Simulation summary

With DFT-HSE06, we obtain for an O vacancy with added OH near the interface of nitrided SiO2 on the polar faces of 4H-SiC (0.9 Å into the amorphous SiO2 from interface 1, the Si face, (0001), of 4H-SiC against nitrided SiO2) (remark: one site in one model; shallow levels aren't counted; a lower structure may be missing) an equilibrium defect charge at E_F − E_V = 0, referenced to the 4H-SiC valence band of 1 e and a q(E_F = E_C), 4H-SiC of -1 e.